DFT results

r2SCAN run on orthorhombic LaPt2Al5 (Immm, no. 71) finished: ω_p = 4.94 eV, rms band velocity at the Fermi level = 8.17 ×10⁵ m/s, ρλ = 17.1 ×10⁻¹⁶ Ω m², lowest Drude plasma frequency = 4.42 eV, largest principal value of ω_p = 5.19 eV, resistivity × MFP along the best axis = 15.0 ×10⁻¹⁶ Ω m²
r2SCAN run on orthorhombic Ni8GeSi2 (Immm, no. 71) finished: ω_p = 3.45 eV, rms band velocity at the Fermi level = 3.42 ×10⁵ m/s, ρλ = 15.0 ×10⁻¹⁶ Ω m², lowest Drude plasma frequency = 2.81 eV, largest principal value of ω_p = 3.86 eV, resistivity × MFP along the best axis = 11.7 ×10⁻¹⁶ Ω m²